* a-SiO2 with 4.1 F atoms/nm², etch step (*O)2SiF2 + HF(g) → (*O)SiF3 + *OH (HF breaking the Si-O back bond; once the site has reacted with 1 HF), at the Si that starts bonded to F at 1.56, F at 1.57, O at 1.60 and O at 1.60 Å, whose 1.60 Å bond breaks, 1.45 nm² cell: transition-state theory on r²SCAN+rVV10 (remark: this method missed its lab check on barriers; one patch of a glass that a learned potential made; one site of one small amorphous model; the surface is metastable, as it has a lower form) log10 reaction rate (s⁻¹ per free site, from gas, 1 Torr, 25 °C) -8.5, log10 reaction rate (s⁻¹ per free site, from gas, 1 Torr, 250 °C) -4.0, log10 reaction rate (s⁻¹ per free site, from gas, 1 Torr, 600 °C) -1.6, log base 10 of the per-second reaction rate constant of the adsorbed species at 25 °C -5.2, log base 10 of the per-second reaction rate constant of the adsorbed species at 250 °C 2.1, log base 10 of the per-second reaction rate constant of the adsorbed species at 600 °C 6.0
* Ge(111):H, reaction SnCl2(g) + H* → SnHCl2* (insertion in a surface bond) at a surface Ge atom, 1.25 nm² cell: transition-state theory on HSE06-D3(BJ)//r²SCAN+rVV10 with a CCSD(T) cluster correction (remark: not checked against measurements) base-10 logarithm of the per-site rate (s⁻¹, per free site) of barrier crossing from the gas at 1 Torr and 300 °C -6.6, base-10 logarithm of the per-site rate (s⁻¹, per free site) of barrier crossing from the gas at 1 Torr and 400 °C -5.4, base-10 logarithm of the per-site rate (s⁻¹, per free site) of barrier crossing from the gas at 1 Torr and 500 °C -4.5, log10[k(300 °C)/s⁻¹], starting from the adsorbed state -0.1, log10[k(400 °C)/s⁻¹], starting from the adsorbed state 1.8, log10[k(500 °C)/s⁻¹], starting from the adsorbed state 3.1